Simulation summary

Y6ScGaN8 (space group R-3m); r²SCAN; E_f: -1.76 eV atom⁻¹